Calculated properties

compound, symmetry, method, bulk modulus B0 [GPa]
Rb2NaNpF6, "P-1, #2", DFT (r2SCAN), 36
C18H26N2O20Yb2, "P-1, #2", r²SCAN+rVV10, 18